At the HSE06 level, near-interfacial V_O in an amorphous La2O3/SiO2 bilayer, both layers amorphous (4.9 Å into the amorphous La2O3 from interface 1, at a site bonded to 4 La) (remark: one site in one model; the glass itself may hold the carrier; includes a wider rearrangement of the stack; not converged with the cell's size; a lower structure may be missing; this method missed its lab check; includes rebonding) shows an unrelaxed trap level (+2 → +1, initial-state geometry) above the valence band top of amorphous La2O3 of 4.53 eV, a reorganization energy in the final charge state, q = +2 → +1 of 0.78 eV, an unrelaxed trap level (+1 → +2, initial-state geometry) above the valence band top of amorphous La2O3 of 2.87 eV, a reorganization energy in the final charge state, q = +1 → +2 of 0.88 eV and a ΔQ (+2/+1) of 6.8 amu^½ Å.